{"compound": "wurtzite aluminium nitride", "space_group": "P6₃mc, #186", "system": "hafnium–oxygen defect pair (Hf_Al–O_N), charge +1, spin 1/2, about C1 symmetry, nucleus: Al with 4 N at 1.88 to 1.90 Å, 5.32 Å from the atom with the most spin", "method": "DD-PBE0 on HSE06 geometries", "quadrupole coupling eQVzz/h of ²⁷Al [MHz]": 1.75, "net spin on the atom (in its Voronoi cell) [electrons]": 0.010}